Calculated properties

GGA-PBEsol gives Cs2SnCl4I2 [I4/mmm] a hole mass (harmonic mean over directions) of 1.057 m_e, a shear modulus (Hill average) of 5.04 GPa, a Young's modulus (Hill average) of 13.09 GPa, an elastic constant C11 of 20.03 GPa, an elastic constant C12 of 7.13 GPa and an elastic constant C13 of 8.65 GPa.